{"formula": "asymmetric Σ75 boundary between bcc Mo grains with (3 -4 0) and (2 -11 10) boundary planes, misorientation 52.2°, with an interstitial H atom", "case": "site 66 of 210, sorted from most to least stable with an ML potential, 0.67 solute atoms nm⁻²", "xc": "DFT-PBEsol", "remark": "not checked against measurements", "segregation energy relative to the most stable bulk Mo site (negative = bound) [eV]": -0.46}